First-principles data

Task: estimate the rev-vdW-DF2 result for the band of the antisymmetric Si-O stretch of O bonded to two Si (one mode per cell) at the reacting site after the step Si-O-H* + HfCl4 → Si-O-HfCl3* + HCl (earlier: SiCl4 binds at O-H and loses Cl as HCl, then H2O replaces the grafted group's Cl with OH, releasing HCl (three times)) on α-cristobalite SiO2(101) with 4.9 single silanols per nm² (1.6 nm² cell) (remark: the product may have lower forms).
Answer: average bond length for the stretching mode 1.618 Å